Computed values

- trigonal AlGaInAs3 in P3m1, (11-20) facet, 10.4 Å film: hybrid DFT (HSE06) calculated band gap Eg 1.50 eV
- hexagonal Ga2InN3 in P63mc, V_N^{0} (next to 1 Ga and 3 In), 36-atom cell: revPBE+D3 calculated widest band gap in the vicinity of the Fermi level 0.850 eV, calculated occupied-unoccupied gap 0.000 eV
- orthorhombic Al4NiTi in Amm2, (010) facet, 7.8 Å film: DFT-PBE mean density of states in a window of roughly ±0.2 eV centred on EF 0.593 states/eV per atom
- tetragonal TiHfO4 in I-4m2, (100) facet, 3.9 Å film: DFT-PBE (remark: doubtful: it includes the strain energy of another functional's geometry) surface energy per unit area 0.61 J/m2
- tetragonal SnMg2SiN4 in I-4, C_N, 1 in 16: DFT (LDA) net spin magnetic moment per cell 1 Bohr magnetons, highest spin moment of any atom 0.635 Bohr magnetons
- orthorhombic WTiO5 in Pmn21, (100) facet, 9.4 Å film: DFT-PBEsol mean nearest-neighbour (NN) spacing 1.785 Å, film thickness measured between the outermost atomic centers 8.422 Å, minimum atomic pair distance r_min 1.689 Å
- half-Heusler SnAuSc in F-43m, (110) facet, 9.1 Å film: PET-MAD-S 1.6 (machine-learned potential) surface energy per unit area 1.39 J/m2
- tetragonal Ti2ZrPb3O9 in P4mm, V_O^{0} (site 4 of 6), 30-atom cell: DFT-PBE mean outward NN displacement Δr around the defect 0.086 Å, max. displacement of host atoms 0.086 Å